Relaxed structures from a DFT study of interstitial H near the interface of HfO2/SiO2 on Si(001)

They can include metastable forms and reference structures, such as a clean host or a free molecule. Learned potentials proposed many of the starting structures, and made any amorphous part.

A periodic cell (H9Hf66O260Si244, charge +1), relaxed in HSE06:
579
Lattice="10.8885 10.8885 0 -10.8885 10.8885 0 1.0762 -0.3654 37.9438" pbc="T T T"
O -8.029 13.608 0.147
O 2.874 13.602 0.128
O -2.564 8.103 0.199
O -2.555 18.986 0.2
Si -1.424 9.259 0.262
Si -6.856 14.735 0.29
Si 4.045 14.729 0.306
Si -1.419 20.143 0.273
Si 1.598 1.726 0.421
Si 2.008 7.051 0.372
Si -6.78 9.386 0.437
Si 4.114 9.38 0.427
Si 1.622 12.602 0.441
Si 2.012 17.943 0.428
Si -3.684 6.969 0.497
Si -3.68 17.855 0.505
Si -1.709 3.569 0.618
Si -3.384 12.676 0.585
Si 7.509 12.679 0.579
Si -1.709 14.452 0.626
Si 0.247 8.145 1.544
Si -8.058 10.942 1.625
Si 2.845 10.93 1.635
Si 0.243 19.036 1.573
Si 3.026 5.458 1.716
Si 5.641 8.187 1.75
Si -2.404 10.896 1.714
Si 8.485 10.897 1.714
Si -5.216 13.667 1.663
Si 5.682 13.661 1.673
Si 3.036 16.334 1.737
Si -2.576 5.382 1.799
Si -5.248 8.19 1.75
Si -2.574 16.267 1.807
Si 0.105 2.76 1.855
Si 0.112 13.643 1.854
Si -1.098 6.791 2.993
Si -9.354 9.537 3.009
Si 1.53 9.527 3.001
Si -3.851 9.567 3.05
Si 7.038 9.566 3.048
Si -6.615 12.265 2.982
Si 4.278 12.262 2.989
Si -1.102 17.674 3.007
Si 1.562 4.156 3.067
Si -6.538 6.799 3.133
Si 4.344 6.794 3.124
Si 1.56 15.036 3.078
Si -1.101 1.288 3.188
Si -3.958 4.108 3.162
Si -1.1 12.173 3.188
Si -3.963 14.991 3.16
Si -2.535 2.704 4.434
Si 0.215 5.486 4.437
Si -7.973 8.187 4.388
Si -2.479 8.16 4.368
Si 2.915 8.185 4.383
Si -5.256 10.913 4.382
Si 5.637 10.91 4.387
Si -7.959 13.626 4.376
Si -2.535 13.591 4.431
Si 2.932 13.622 4.384
Si 0.216 16.372 4.446
Si -2.482 19.05 4.374
Si -5.24 5.464 4.54
Si -10.631 10.836 4.497
Si 0.26 10.832 4.494
Si -5.244 16.352 4.535
Si -1.153 4.089 5.767
Si 4.253 4.078 5.799
Si -3.826 6.834 5.802
Si 1.57 6.841 5.775
Si -6.599 9.541 5.758
Si -1.149 9.493 5.791
Si 4.288 9.539 5.757
Si -3.903 12.249 5.774
Si 6.987 12.25 5.777
Si -9.28 12.26 5.785
Si 1.607 12.254 5.787
Si -1.155 14.973 5.77
Si 4.255 14.967 5.803
Si -3.831 17.72 5.801
Si 1.572 17.731 5.779
Si -1.15 20.383 5.793
Si 0.215 2.727 7.127
Si 2.912 5.47 7.129
Si -5.224 8.189 7.133
Si 5.663 8.188 7.133
Si -2.523 10.883 7.106
Si 8.366 10.884 7.109
Si -5.248 13.615 7.132
Si 0.215 13.613 7.128
Si 5.641 13.615 7.135
Si 2.913 16.358 7.132
Si -2.492 5.445 7.159
Si 0.21 8.155 7.159
Si -7.934 10.904 7.154
Si 2.955 10.902 7.155
Si -2.494 16.334 7.159
Si 0.209 19.044 7.161
Si -1.169 1.36 8.467
Si -3.886 4.08 8.49
Si 1.563 4.114 8.482
Si -6.591 6.808 8.484
Si -1.142 6.805 8.529
Si 4.296 6.807 8.483
Si -9.315 9.528 8.491
Si -3.858 9.546 8.494
Si 1.573 9.526 8.491
Si 7.029 9.545 8.494
Si -1.171 12.247 8.467
Si -6.571 12.266 8.515
Si 4.317 12.265 8.517
Si -3.888 14.968 8.489
Si 1.562 15.001 8.483
Si -1.143 17.693 8.529
Si 2.956 2.783 9.827
Si -7.934 8.18 9.849
Si 2.954 8.179 9.85
Si 0.171 10.866 9.819
Si 11.059 10.867 9.819
Si -2.539 13.594 9.845
Si 8.35 13.594 9.845
Si 2.955 13.671 9.828
Si -5.238 5.445 9.852
Si 0.213 5.441 9.877
Si 5.649 5.444 9.852
Si -2.519 8.176 9.868
Si 8.368 8.176 9.868
Si -5.192 10.911 9.86
Si 5.697 10.911 9.861
Si 0.212 16.329 9.877
Si 1.565 1.377 11.06
Si 1.564 12.266 11.06
Si -1.201 4.084 11.184
Si -3.899 6.816 11.207
Si 1.587 6.82 11.207
Si 6.989 6.816 11.207
Si -6.53 9.533 11.187
Si 4.358 9.532 11.187
Si -1.202 14.972 11.183
Si 1.587 17.709 11.206
Si 4.317 4.104 11.26
Si -1.181 9.537 11.254
Si 9.708 9.537 11.253
Si -3.86 12.246 11.277
Si 7.029 12.246 11.277
Si 4.318 14.993 11.26
Si 0.176 2.653 12.417
Si -7.918 10.973 12.389
Si 2.97 10.973 12.388
Si 0.176 13.541 12.417
Si -2.548 5.464 12.558
Si 2.967 5.516 12.594
Si -5.204 8.181 12.621
Si 0.222 8.173 12.566
Si 5.684 8.18 12.621
Si -5.21 13.618 12.645
Si 5.678 13.618 12.645
Si -2.548 16.352 12.558
Si 2.967 16.405 12.593
Si 0.222 19.062 12.565
Si -2.556 10.849 12.685
Si 8.333 10.848 12.685
Si 1.531 4.043 13.69
Si -9.218 9.605 13.729
Si 1.67 9.605 13.729
Si 1.531 14.931 13.689
Si -1.157 6.817 13.914
Si -6.608 12.202 13.914
Si -1.1 12.211 13.911
Si 4.28 12.202 13.914
Si 9.789 12.211 13.91
Si -1.157 17.705 13.914
Si -6.635 6.923 14.035
Si 4.254 6.923 14.036
Si -3.874 15.013 14.007
Si 7.014 15.013 14.007
Si -3.883 9.479 14.138
Si 7.006 9.479 14.138
Si 2.622 2.519 15.049
Si 0.045 5.179 15.048
Si 2.621 13.408 15.048
Si 0.046 16.068 15.048
Si 0.565 0.187 15.146
Si 0.565 11.075 15.146
Si -2.161 2.969 15.165
Si -7.607 8.778 15.203
Si 3.282 8.779 15.202
Si -5.789 10.403 15.216
Si 5.1 10.403 15.216
Si -2.162 13.858 15.165
Si -5.031 5.769 15.297
Si 5.857 5.768 15.298
Si -2.646 7.845 15.45
Si 8.243 7.846 15.451
O 1.565 1.397 15.587
O -1.048 4.084 15.649
O 1.565 12.286 15.586
O -1.048 14.973 15.649
O -3.824 6.765 15.754
O 7.065 6.765 15.754
H 0.83 5.802 16.136
H 0.831 16.691 16.135
O 3.046 3.335 16.389
O 3.045 14.224 16.388
O 0.323 10.253 16.547
O -2.72 13.092 16.496
O 8.17 13.089 16.496
O 0.322 21.142 16.547
H -5.51 10.83 16.617
H 5.379 10.83 16.616
O 5.127 5.4 16.706
O 2.502 8.661 16.672
O 5.126 16.29 16.705
O 2.499 19.549 16.673
O -1.975 8.103 16.938
O -1.976 18.991 16.939
Si 1.295 9.37 17.516
Si 1.293 20.258 17.517
Si 2.583 3.395 17.934
Si 2.583 14.284 17.934
O -4.421 14.431 17.901
O 6.468 14.432 17.895
O -0.849 5.932 17.981
Si -3.028 13.615 17.992
Si 7.86 13.614 17.991
O -0.848 16.821 17.981
O 1.065 3.997 18.065
Si 5.311 4.648 18.111
O 1.066 14.886 18.067
Si 5.311 15.536 18.108
Si -1.092 7.52 18.177
O 0.345 8.259 18.205
Si -1.094 18.409 18.179
O 0.342 19.149 18.208
O -1.671 3.494 18.476
O 2.663 12.803 18.549
O -1.67 14.383 18.476
O 3.821 4.217 18.614
Si -0.391 4.51 18.626
O -8.227 12.803 18.551
O 3.822 15.106 18.613
Si -0.39 15.399 18.627
O -8.919 10.271 18.679
O 1.97 10.271 18.679
O -3.412 12.396 18.956
O 7.472 12.399 18.957
O -4.949 5.57 19.284
O 5.937 5.571 19.288
Si -8.828 11.663 19.501
Si 2.062 11.662 19.501
O -1.86 7.763 19.617
O -1.864 18.648 19.618
O 0.557 1.277 19.877
O 0.558 12.166 19.876
O -4.222 10.089 19.968
O 6.663 10.09 19.97
O -0.18 4.744 20.201
Si -3.355 11.447 20.243
Si 7.531 11.448 20.244
O -0.181 15.633 20.203
O -1.764 11.153 20.453
O 9.121 11.154 20.451
Si -4.518 5.196 20.799
Si -4.518 16.085 20.801
O -7.964 11.501 20.852
O 2.926 11.501 20.851
Si -0.5 1.042 21.046
Si -0.497 11.931 21.046
O -3.076 4.551 21.096
O -3.076 15.438 21.094
Si -1.69 7.999 21.212
Si -1.694 18.885 21.214
Hf -4.895 8.807 21.283
Hf 5.993 8.807 21.285
O -5.621 15.062 21.439
O 5.266 15.062 21.435
O -4.529 6.669 21.498
O 6.36 6.669 21.502
O -0.539 8.963 21.62
O -3.822 12.113 21.63
O 7.065 12.113 21.632
O -0.542 19.849 21.617
O 3.243 5.782 21.672
O 3.242 16.671 21.668
Hf -1.178 4.478 21.811
Hf -1.18 15.367 21.812
O -0.858 2.425 21.891
O 4.151 8.25 21.895
O -6.739 8.251 21.89
O -0.856 13.314 21.892
O -3.043 8.561 22.025
O 7.844 8.562 22.028
O -1.57 6.587 22.062
O -1.575 17.474 22.066
O 1.553 18.617 22.148
O 2.839 3.173 22.173
Si 3.878 4.39 22.195
O 1.555 7.727 22.152
O 2.835 14.062 22.17
Si 3.876 15.278 22.189
O 0.16 0.297 22.327
O 0.167 11.188 22.328
Si 3.012 7.209 22.375
Si 3.011 18.099 22.369
O -5.469 10.269 22.57
O 5.42 10.267 22.574
Hf -7.764 11.948 22.76
Hf 3.123 11.947 22.76
O 0.381 4.821 23.146
Hf 0.697 9.256 23.127
O 0.381 15.71 23.147
Hf 0.695 20.146 23.122
Hf -3.315 6.644 23.308
O -8.295 9.984 23.278
O 2.595 9.985 23.282
Hf -3.32 17.532 23.316
Hf -4.316 11.752 23.514
Hf 6.571 11.752 23.516
O -6.007 12.836 23.569
O 4.877 12.835 23.567
O 1.58 1.84 23.721
O 1.582 12.731 23.728
O -4.425 5.021 23.825
O 3.834 15.507 23.846
O -4.426 15.91 23.832
Hf -0.457 1.565 23.938
O 3.834 4.618 23.851
O -2.042 4.881 23.943
Hf -0.457 12.453 23.936
O -2.041 15.767 23.945
O 3.341 7.228 24.048
O -5.012 7.619 24.041
O -2.488 12.888 24.001
O 8.399 12.889 24.002
O 3.34 18.117 24.043
O 5.875 7.618 24.051
Hf -6.447 9.21 24.115
Hf 4.442 9.207 24.12
Hf 1.836 3.849 24.173
Hf 1.837 14.741 24.17
Hf -0.471 6.052 24.72
O 0.565 7.849 24.66
O -0.254 10.636 24.73
O 10.636 10.636 24.731
Hf -0.474 16.937 24.722
O 0.564 18.737 24.656
O -2.173 7.454 24.774
O -2.171 18.337 24.781
O -4.676 10.169 24.889
O 6.216 10.17 24.893
Hf 5.035 5.933 24.993
Hf -3.394 14.511 25.014
Hf 7.495 14.511 25.011
Hf 5.041 16.823 24.979
O -7.182 11.235 25.074
O 3.707 11.238 25.079
O 0.108 3.079 25.257
O 0.106 13.973 25.256
O 1.364 5.502 25.454
O -4.321 12.58 25.524
O 6.563 12.583 25.523
O 1.366 16.392 25.452
Hf -6.36 13.092 25.7
Hf 4.527 13.093 25.699
O 2.706 3.024 25.892
O 2.704 13.923 25.899
O -5.309 14.911 25.939
O 5.579 14.914 25.937
Hf 2.148 7.334 26.006
O -7.188 8.788 26.02
O 3.701 8.791 26.024
Hf 2.143 18.229 25.994
O -4.203 6.289 26.333
O 6.691 6.284 26.337
O 3.745 6.042 26.511
O -2.283 9.783 26.514
O 8.613 9.775 26.522
O 3.743 16.925 26.495
O -1.115 6.013 26.599
O -1.104 16.9 26.606
Hf -4.063 10.666 26.742
Hf 6.832 10.654 26.747
Hf -2.593 7.596 26.77
Hf 8.298 7.586 26.779
Hf -0.364 10.445 26.782
Hf 10.529 10.45 26.782
O 1.456 0.789 26.865
O -2.911 3.768 26.912
O 1.274 9.14 26.871
Hf -7.868 10.486 26.906
Hf 3.017 10.487 26.908
O 1.453 11.681 26.863
O -2.908 14.653 26.913
O 1.274 20.024 26.872
O -0.962 1.472 27.048
O -0.959 12.363 27.046
Hf 0.924 13.616 27.143
Hf 0.932 2.728 27.153
O -6.202 11.805 27.35
O 4.68 11.818 27.357
O -4.391 8.848 27.561
O 6.506 8.839 27.563
Hf -4.381 4.932 27.891
Hf -4.385 15.817 27.897
O -0.921 7.947 28.014
O -0.916 18.823 28.036
O 1.928 6.915 28.065
O 1.935 17.797 28.057
O -0.509 3.929 28.202
O -3.637 12.04 28.186
O 7.254 12.041 28.179
O -0.508 14.812 28.212
O 2.234 3.8 28.319
O 2.223 14.688 28.339
Hf -2.025 13.397 28.379
Hf 8.868 13.403 28.378
Hf 3.379 16.367 28.439
Hf 3.368 5.486 28.491
O -2.872 6.185 28.546
O -5.987 14.583 28.479
O 4.894 14.591 28.476
O -2.864 17.066 28.55
Hf -0.939 5.875 28.736
Hf -0.933 16.759 28.747
O -5.692 6.418 28.837
O 5.211 6.409 28.846
O -8.117 9.72 28.874
O 2.763 9.724 28.873
O -0.279 10.339 28.869
O 10.621 10.337 28.87
Hf 0.822 8.524 28.972
Hf 0.83 19.41 28.971
Hf -5.304 12.783 29.201
Hf 5.592 12.781 29.193
O 0.912 1.884 29.368
Hf 5.768 8.341 29.388
Hf -5.136 8.357 29.378
O 0.922 12.752 29.372
O -3.594 14.368 29.413
O 7.285 14.36 29.41
O 5.398 10.491 29.647
O -5.503 10.495 29.659
O -7.171 12.409 29.9
O 3.732 12.399 29.916
O 0.16 6.953 30.11
O 0.191 17.831 30.124
Hf 2.347 2.991 30.202
Hf 2.35 13.838 30.19
O -1.622 12.774 30.27
O 9.256 12.769 30.268
O 2.878 5.123 30.375
O -3.537 8.229 30.38
O 7.375 8.22 30.38
O 2.906 16.045 30.369
Hf -7.301 10.39 30.523
Hf 3.605 10.362 30.518
Hf -0.011 11.372 30.587
Hf 10.881 11.39 30.579
O -1.358 4.651 30.766
O -1.34 15.557 30.791
O -6.485 8.493 30.908
O 4.412 8.487 30.895
O 0.898 9.37 30.885
O 0.906 20.256 30.885
O -5.038 13.39 31.247
O 5.845 13.398 31.25
Hf -2.965 14.142 31.395
Hf 7.924 14.138 31.396
O 1.939 0.849 31.608
O 1.937 11.757 31.622
O 1.087 14.616 31.644
O 1.057 3.695 31.67
Si -3.19 8.423 31.941
Si 7.709 8.412 31.944
Si -0.313 4.5 31.977
Si -0.288 15.4 31.991
O 3.509 3.405 32.057
O -3.836 4.93 32.09
Hf 0.258 7.871 32.139
O 3.513 14.31 32.078
O -3.815 15.815 32.1
Hf 0.261 18.777 32.135
O -1.737 7.853 32.198
O -1.718 18.734 32.196
O 2.392 7.228 32.262
O -3.442 9.963 32.334
O 7.466 9.955 32.327
O -1.025 10.98 32.277
O 9.871 10.994 32.277
Hf 2.547 16.136 32.315
O 2.413 18.139 32.302
Hf 2.508 5.2 32.46
Si -6.065 13.501 32.514
Si 4.831 13.507 32.52
O 0.345 5.822 32.614
O -3.064 12.613 32.636
O 7.806 12.604 32.63
O 0.411 16.71 32.637
O -7.67 9.856 32.715
O 3.23 9.861 32.695
O -4.409 7.601 32.758
O 6.513 7.594 32.767
Hf -6.784 8.002 32.94
Si -2.488 11.146 32.933
Si 8.404 11.146 32.928
O -6.647 12.024 32.883
O 4.243 12.045 32.921
O 4.71 16.852 32.949
O 4.733 5.964 32.953
Hf 4.053 7.959 32.965
Si -8.153 11.379 33.001
Si 2.748 11.375 32.997
O -1.117 3.596 33.091
Si -4.519 5.946 33.1
Si 6.379 5.946 33.107
O -1.067 14.485 33.108
O 0.281 8.718 33.93
O -5.468 14.205 33.856
O 5.415 14.22 33.871
O 0.273 19.632 33.928
O 1.911 0.791 34.316
O 1.95 11.67 34.335
O 2.437 5.223 34.418
O -3.719 5.857 34.515
O 2.524 16.078 34.511
O -3.701 16.731 34.52
O -2.634 10.967 34.554
O 8.245 10.967 34.551
Si -0.914 3.439 34.751
O 3.41 7.637 34.816
Si -0.901 14.329 34.765
O 3.45 18.538 34.824
H 2.878 15.285 34.955
O 0.607 2.881 35.101
O 0.636 13.781 35.117
O -1.639 7.462 35.248
O 3.476 2.533 35.338
O -1.278 4.909 35.298
O -2.085 13.39 35.274
O 8.772 13.4 35.264
O 3.424 13.567 35.336
O -1.256 15.801 35.312
O -1.631 18.346 35.252
Si 2.44 6.472 35.441
Si -0.145 8.139 35.365
Si -5.787 13.683 35.384
Si 5.112 13.692 35.396
Si -0.154 19.043 35.354
Si 1.947 1.953 35.459
Si -2.418 6.065 35.486
O -4.69 12.467 35.519
O 6.174 12.457 35.526
Si 1.942 12.819 35.476
Si -2.413 16.947 35.494
Si 2.475 17.457 35.504
Si -3.082 12.135 35.574
Si 7.799 12.135 35.57
O 0.931 6.99 35.721
O 0.941 17.876 35.654
O -0.092 9.216 36.609
O -5.46 14.682 36.629
O 5.427 14.695 36.636
O -0.066 20.085 36.617
O 1.868 1.251 36.914
O 2.864 5.91 36.904
O 1.911 12.11 36.918
O 2.855 16.818 36.931
O -3.044 6.004 36.98
O -3.032 16.888 36.988
O -2.747 11.682 37.074
O 8.129 11.686 37.071
H -0.164 3.625 37.228
H -5.068 9.582 37.159
H 5.832 9.593 37.16
H -0.163 14.512 37.235
O -6.793 7.886 37.91
O 4.101 7.891 37.896
